Task: estimate the GGA-PBE result for Hf₂TiCrN₄ [P2/m, #10].
Answer: D_calc 10.19 g cm⁻³, avg. NN distance rNN 2.171 Å, lattice parameter a 5.255 Å, b-axis lattice constant 3.140 Å, cell parameter along the c axis 5.398 Å and β (conventional cell) 110.2 °

Q: What does GGA-PBE give for Hf₂CSi [Pmmn, #59] (under 12 GPa pressure)?
A: The mean density of states in a window of roughly ±0.2 eV centred on EF is 0.245 states/eV per atom.

Q: What does MACE-MPA-0+D3(BJ) (machine-learned potential) give for Cu4In3GaO8 [C2/m]?
A: The VRH shear modulus G is 36.15 GPa, the Hill-averaged Young's modulus is 98.82 GPa, the VRH Poisson's ratio is 0.367, the polycrystalline longitudinal sound velocity is 5.265 km s⁻¹, the shear sound speed (polycrystalline) is 2.414 km s⁻¹ and the θD from elastic constants is 341.6 K.

Q: What does GGA-PBE give for ordered Sn₀.₅Si₀.₅O₂ [R-3m, #166]?
A: The ΔEf is -1.84 eV atom⁻¹.

Task: estimate the MACE-MPA-0 (machine-learned potential) result for ordered Ba₀.₅Ca₀.₅TiO₃ [P4mm, #99] ((001) in-plane biaxial strain of -2%).
Answer: cell volume per atom 13.7 A^3/atom

Q: What does WC give for MnFeCo₃Pt₃ [P4mm, #99] (using the MnFeCo₃Ni₃ cell parameters)?
A: The mean density of states in a window of roughly ±0.2 eV centred on EF is 1.112 states/eV per atom, the spin polarization P close to the Fermi level is 28.95 % and the highest spin magnetic moment among all atomic sites is 2.748 μB.

Task: estimate the GGA-PBEsol result for PdAu7 [Cmmm] (-1% uniaxial strain along [100]).
Answer: lattice parameter a 5.722 Å, b-axis lattice constant 16.25 Å, cell parameter along the c axis 2.907 Å, D_calc 18.24 g cm⁻³, avg. NN distance rNN 2.838 Å and shortest Au nearest-neighbour distance 2.820 Å

Q: What does r²SCAN+rVV10 give for tantalum(IV) selenide (TaSe₂) [R-3m, #166]?
A: The mean density of states in a window of roughly ±0.2 eV centred on EF is 0.490 states/eV per atom and the mean Fermi velocity ⟨vF⟩ is 5.512 10⁵ m/s.